Calculated properties

crystal	symmetry	case	theory	remark	result	lab value
TaNbSSe3	P3m1	-1.5% biaxial strain in the (0001) plane	PBE+D3(BJ)	-	strain energy per atom 6.134 meV per atom; average in-plane normal stress (+ tensile, − compressive) -3.075 GPa	-
orthorhombic AlIn2GaAs2Bi2	Pmm2	-	PET-MAD-S 1.6 (machine-learned potential)	-	heat of formation -0.2 eV per atom	-
monoclinic ordered Sn0.5Si0.5O2	P2	-	PBE	doubtful	directionally averaged hole effective mass (harmonic mean) 5.411 m0	-
orthorhombic SrAg2ZrTe4	Cmm2	-	SevenNet-l3i5 (machine-learned potential)	-	heat of formation -0.7 eV per atom	-
rhombohedral WSTe	R3m	strained +1.5% in shear between [0001] and [1-100]	PBE+D3(BJ)	without LO-TO splitting	top zone-centre optical mode 396 1/cm	-
rhombohedral BeZn3S3Se	R3m	-	HSE06	-	calculated direct band gap 3.112 eV	-
wolframite-type ScTaO4	-	+1.6% (100) biaxial strain	PET-OMat-S (machine-learned potential)	-	strain energy per atom 4.368 meV per atom; average in-plane normal stress (+ tensile, − compressive) 3.603 GPa	-
In4NPAs2	R3m	-	PET-MAD-S 1.6 (machine-learned potential)	without LO-TO splitting	top zone-centre optical mode 518 1/cm	-
LaPbAlNbO6	F-43m	+2% biaxial strain in the (111) plane	PBE	-	cell volume per atom 13 Å³ per atom	-
tetragonal ordered Cd0.8Hg0.2Se	I-4m2	+2% (100) biaxial strain	PBEsol	-	strain energy per atom 5.058 meV per atom; average in-plane normal stress (+ tensile, − compressive) 1.521 GPa	-
cubic Li5BiO	F-43m	-	HSE06@PBE	-	calculated direct band gap 0.724 eV	-
tetragonal CuGaO2	P4mm	-	LDA	-	DOS within ~0.2 eV of E_F 0.319 states/eV per atom; mean Fermi velocity ⟨v_F⟩ 5.695 10⁵ m/s	-
trigonal MoC	P3m1	+3% (0001) biaxial strain	PBE	-	calculated bandgap 0.0 eV	unstrained MoC (NaCl type, Fm-3m): band gap = 0 eV (a metal, no gap)
monoclinic SnGe4Si7	Cm	uniaxial strain ∥ [010]: +0.75%	mBJ	doubtful	electron effective mass 0.31 m0	-
trigonal ordered WS1.5Se0.5	P3m1	-	optB88-vdW	-	cell volume per atom 19 Å³ per atom	-
cubic Hf4Co2C	Fd-3m	-	PBE	-	heat of formation -0.5 eV per atom	-